First-principles data

Q: What does r2SCAN meta-GGA give for an O atom (bonded to 1 In, 1 Ga and 1 Zn at 1.79 to 2.05 Å) in amorphous 4:2:3 indium-gallium-zinc oxide (non-defective cell, melt-quench realization 2) (remark: such values missed their lab check; a learned potential made the glass; the sign means little, as η is near 1)?
A: The quadrupole coupling C_Q of ¹⁷O is -3.53 MHz and the field-gradient asymmetry η is 0.93.

Task: estimate the r2SCAN meta-GGA result for an O atom (bonded to 1 In, 1 Ga and 2 Zn; 2.92 Å from the defect) at an O vacancy holding one H (charge -1; as H on metal; the missing O was bonded to 2 In, 1 Ga and 1 Zn; nearest metals In at 1.6 Å, In at 2.0 Å, Zn at 2.2 Å, Ga at 3.3 Å and Ga at 3.4 Å) in amorphous InGaZnO4 (remark: such values missed their lab check; a learned potential made the glass; metals trap two of the electrons, and in HSE06 such forms are almost never as stable as charge +1).
Answer: quadrupole coupling C_Q of ¹⁷O 2.07 MHz and field-gradient asymmetry η 0.53

Task: estimate the LAK on r²SCAN geometries result for an O atom (bonded to 1 In and 2 Ga; 2.76 Å from the defect) at an O vacancy holding one H (charge +1; as H on metal; the missing O was bonded to 1 In and 2 Ga; nearest metals Ga at 1.7 Å, In at 2.0 Å, Ga at 2.8 Å, Ga at 2.9 Å and Ga at 3.3 Å) in amorphous 2:3:1 indium-gallium-zinc oxide (remark: such values missed their lab check; a learned potential made the glass).
Answer: quadrupole coupling C_Q of ¹⁷O 4.42 MHz

Q: What does LAK on r²SCAN geometries give for an O atom (bonded to 1 In and 2 Zn; to 2 In and 1 Zn without the defect; 3.48 Å from the defect) at an O vacancy holding one H (charge -1; as H on metal; the missing O was bonded to 1 Ga and 3 Zn; nearest metals Zn at 1.7 Å, Zn at 1.8 Å, Zn at 2.3 Å, Ga at 2.8 Å and In at 3.5 Å) in amorphous 1:2:1 indium-gallium-zinc oxide (remark: such values missed their lab check; a learned potential made the glass; metals trap two of the electrons, and in HSE06 such forms are almost never as stable as charge +1)?
A: The quadrupole coupling C_Q of ¹⁷O is 5.44 MHz.

Q: What does HSE06 on r²SCAN geometries give for an O atom (bonded to 3 Ga; 2.57 Å from the defect) at an O vacancy holding one H (charge -1; as H on metal; the missing O was bonded to 3 Ga; nearest metals Ga at 1.6 Å, Ga at 1.9 Å, Ga at 2.4 Å, Ga at 3.2 Å and Ga at 3.5 Å) in Ga2O3 (amorphous) (remark: such values missed their lab check; a learned potential made the glass; metals trap two of the electrons, and in HSE06 such forms are almost never as stable as charge +1)?
A: The quadrupole coupling C_Q of ¹⁷O is 4.86 MHz.

Task: estimate the LAK on r²SCAN geometries result for an O atom (bonded to 2 In and 1 Zn at 1.88 to 2.07 Å) in amorphous 3:1:2 indium-gallium-zinc oxide (non-defective cell, melt-quench realization 4) (remark: such values missed their lab check; a learned potential made the glass).
Answer: quadrupole coupling C_Q of ¹⁷O 4.56 MHz

Task: estimate the HSE06 on r²SCAN geometries result for an O atom (bonded to 1 In, 1 Ga and 2 Zn; 3.92 Å from the defect) at interstitial H (charge -1; as a hydroxyl; nearest metals Zn at 2.6 Å, In at 2.7 Å, In at 2.7 Å, Zn at 2.9 Å and In at 2.9 Å) in amorphous 2:1:2 indium-gallium-zinc oxide (remark: such values missed their lab check; a learned potential made the glass; it may ionize in a larger cell; metals trap two of the electrons, and in HSE06 such forms are almost never as stable as charge +1).
Answer: quadrupole coupling C_Q of ¹⁷O -2.27 MHz

Q: What does HSE06 on r²SCAN geometries give for an O atom (bonded to 1 In, 1 Ga and 1 Zn at 1.87 to 2.02 Å) in amorphous In-Ga-Zn oxide (In:Ga:Zn = 2:2:1) (defect-free, quenched sample 4) (remark: such values missed their lab check; a learned potential made the glass)?
A: The quadrupole coupling C_Q of ¹⁷O is 5.59 MHz.

Task: estimate the LAK on r²SCAN geometries result for an O atom (bonded to 2 In and 1 Ga; to 1 In and 2 Ga without the defect; 3.35 Å from the defect) at an O vacancy (charge +2; the missing O was bonded to 1 In and 2 Ga; nearest metals In at 2.1 Å, Ga at 2.2 Å, Ga at 2.3 Å, Ga at 2.7 Å and Ga at 3.2 Å) in amorphous oxide of In and Ga in the atomic ratio 1:1 (remark: such values missed their lab check; a learned potential made the glass; includes a lasting rearrangement of the glass).
Answer: quadrupole coupling C_Q of ¹⁷O 3.52 MHz

Q: What does LAK on r²SCAN geometries give for an O atom (bonded to 2 In and 1 Ga; 3.01 Å from the defect) at an O vacancy (charge +2; the missing O was bonded to 3 In and 1 Ga; nearest metals In at 2.4 Å, In at 2.4 Å, In at 2.7 Å, Ga at 3.0 Å and Ga at 3.5 Å) in amorphous oxide of In and Ga in the atomic ratio 3:1 (remark: such values missed their lab check; a learned potential made the glass; includes a lasting rearrangement of the glass)?
A: The quadrupole coupling C_Q of ¹⁷O is 4.73 MHz.

Q: What does LAK on r²SCAN geometries give for an O atom (bonded to 1 In and 2 Ga; 3.90 Å from the defect) at an O vacancy (charge 0; the missing O was bonded to 2 In and 1 Zn; nearest metals In at 1.7 Å, Zn at 1.8 Å, In at 1.9 Å, In at 3.3 Å and Zn at 3.3 Å) in amorphous 3:1:1 indium-gallium-zinc oxide (remark: such values missed their lab check; a learned potential made the glass; it may ionize in a larger cell; includes a lasting rearrangement of the glass)?
A: The quadrupole coupling C_Q of ¹⁷O is 3.12 MHz.

Task: estimate the LAK on r²SCAN geometries result for an O atom (bonded to 2 Ga and 1 Zn; 2.67 Å from the defect) at interstitial H (charge +1; as a hydroxyl; nearest metals Zn at 2.4 Å, In at 2.5 Å, In at 2.8 Å, Ga at 2.9 Å and Zn at 2.9 Å) in amorphous 1:3:2 indium-gallium-zinc oxide (remark: such values missed their lab check; a learned potential made the glass).
Answer: quadrupole coupling C_Q of ¹⁷O 5.62 MHz

Q: What does HSE06 on r²SCAN geometries give for an O atom (bonded to 1 In and 2 Ga; 3.10 Å from the defect) at an O vacancy (charge 0; the missing O was bonded to 2 In and 2 Zn; nearest metals In at 1.3 Å, In at 1.8 Å, Zn at 2.3 Å, Zn at 2.7 Å and Ga at 3.5 Å) in amorphous 2:1:1 indium-gallium-zinc oxide (remark: such values missed their lab check; a learned potential made the glass; includes a lasting rearrangement of the glass)?
A: The quadrupole coupling C_Q of ¹⁷O is 5.12 MHz.

Task: estimate the r²SCAN with semicore states result for an O atom (bonded to 4 In at 2.11 to 2.38 Å) in amorphous In-Ga-Zn oxide (In:Ga:Zn = 5:1:3) (defect-free, quenched sample 2) (remark: such values missed their lab check; a learned potential made the glass).
Answer: quadrupole coupling C_Q of ¹⁷O 3.04 MHz

Q: What does HSE06 on r²SCAN geometries give for an O atom (bonded to 3 In and 1 Zn; to 2 In and 1 Zn without the defect; 3.49 Å from the defect) at interstitial H (charge +1; as a hydroxyl; nearest metals In at 2.6 Å, In at 2.6 Å, In at 2.7 Å, In at 2.8 Å and In at 2.8 Å) in amorphous In-Zn oxide (In:Zn = 1:1) (remark: such values missed their lab check; a learned potential made the glass; includes a lasting rearrangement of the glass)?
A: The quadrupole coupling C_Q of ¹⁷O is 2.80 MHz.

Q: What does HSE06 on r²SCAN geometries give for an O atom (bonded to 3 In; 3.94 Å from the defect) at interstitial H (charge -1; as H on metal; nearest metals In at 1.8 Å, In at 1.9 Å, In at 2.8 Å, In at 2.9 Å and In at 3.5 Å) in amorphous In2O3 (remark: such values missed their lab check; a learned potential made the glass; usually not the lowest form at this charge)?
A: The quadrupole coupling C_Q of ¹⁷O is 4.71 MHz.